DFT results

Compound & Symmetry & System & observed & Theory & Remark & Result \\
\hline
ordered Ge0.25Sn0.25Si0.5O2 & Pmmm, #47 & - & - & PBE & - & effective mass of electrons 0.28 m0 \\
GeSiN2O (010) & Cm, #8 & d_slab = 6.0 Å & - & HSEsol & - & ionisation energy 7.56 eV \\
Ta5Si3 & Fmmm, #69 & neutral point defect Va_Si (10-fold site), 32-atom supercell, Si-rich conditions & - & r2SCAN & - & defect formation energy 4.21 eV \\
SnCuNi2 & Ama2, #40 & - & - & RPBE & - & N(E) within ~0.2 eV of E_F 0.631 states/eV per atom \\
ordered Hf0.5Zr0.5SiO4 & I-4m2, #119 & neutral point defect Va_Si (site 2 of 2), vs. pure elements, 36 atoms/cell & - & PW91 & doubtful: it includes the strain energy of another functional's geometry & defect formation energy 14.24 eV \\
CdCr2Se4 & I41/amd & - & - & PBEsol & - & largest atomic spin magnetic moment 2.951 μB \\
Ge3N4 & P31c, #159 & point defect C_N (site 3 of 4), on 1 of 16 sublattice sites & - & PBE & - & energy of substitution 2.17 eV \\
ordered Mg0.375Cd0.625Se0.25Te0.75 & R3m, #160 & - & - & HSE06@PBE & - & computed largest energy gap near the Fermi level 1.384 eV; computed electronic gap between occupied and empty levels 1.384 eV \\
ordered Hf0.5Ti0.5S2 & - & neutral point defect Hf_Ti in a sheet, supercell size: 36 atoms & - & HSE06 & - & ionisation energy 6.68 eV \\
GeSiCSn & P3m1, #156 & - & - & PBE+D3 & - & N(E) within ~0.4 eV of E_F 0.062 states/eV per atom \\
ordered Cd0.2Zn0.8S0.6Te0.4 & R3m, #160 & - & - & PET-MAD-S 1.6 (machine-learned potential) & without LO-TO splitting & top zone-centre optical mode 328 1/cm \\
ordered Hf0.75Zr0.25O2 & P1, #1 & neutral point defect H_i, vs. pure elements, 36 atoms/cell & - & PBEsol & - & defect formation energy 2.14 eV \\
wurtzite AlN & P6_3mc, #186 & neutral point defect Va_Al, supercell size: 48 atoms & undoped AlN (P63mc): band gap 6.02 eV & HSE06@PBE & - & computed largest energy gap near the Fermi level 3.306 eV; computed electronic gap between occupied and empty levels 1.345 eV; net spin magnetisation per cell 3 μB; largest atomic spin magnetic moment 0.223 μB \\
Sn2NiPtZr2 & R3m, #160 & neutral point defect Ni_i, supercell size: 24 atoms & - & WC & - & computed electronic gap between occupied and empty levels 0.000 eV \\
PtTiSe2STe & - & two-dimensional crystal & - & PBE & - & ΔH_f -0.69 eV/atom \\
Ni4Pd3Pt2Fe3 & P2/m, #10 & - & - & LDA & - & N(E) within ~0.4 eV of E_F 0.960 states/eV per atom; spin polarisation near the Fermi level -52.34 %; largest atomic spin magnetic moment 3.055 μB \\
corundum-type In2O3 (0001) & - & d_slab = 9.6 Å & - & MACE-MPA-0 (machine-learned potential) & - & surface formation energy 1.13 J m⁻² \\
CaSb2 (100) & Cmcm, #63 & d_slab = 4.6 Å & - & PBE & - & electron affinity χ 3.82 eV \\
Nb3N5 (001) & Cmcm, #63 & d_slab = 5.2 Å & - & PW91 & - & ionisation energy 5.25 eV \\
Si3CGe2 & I-4m2, #119 & - & - & PBE+D3(BJ) & - & N(E) within ~0.4 eV of E_F 0.096 states/eV per atom \\
MoTaN2 & P-3m1, #164 & - & - & optB88-vdW & - & N(E) within ~0.2 eV of E_F 0.406 states/eV per atom; Fermi-surface average of v_F 5.934 10⁵ m/s \\
InScCs2F6 & Fm-3m, #225 & - & - & SevenNet-0 (machine-learned potential) & - & ΔH_f -3.06 eV/atom \\
Mo & Im-3m, #229 & - & - & r2SCAN+D3(BJ)-ATM+SOC & - & N(E) within ~0.2 eV of E_F 0.558 states/eV per atom; Fermi-surface average of v_F 8.418 10⁵ m/s \\
In3Lu2N5 (010) & Immm, #71 & d_slab = 9.5 Å & - & PBE & - & mean nearest-neighbour (NN) spacing 2.320 Å; film thickness measured between the outermost atomic centers 7.165 Å; smallest interatomic separation 2.245 Å \\